{"formula": "Mg₃Ru₂", "sg": "P4₁32", "xc": "PET-OMAD-S (machine-learned potential)", "ΔEf [eV per atom]": -0.09}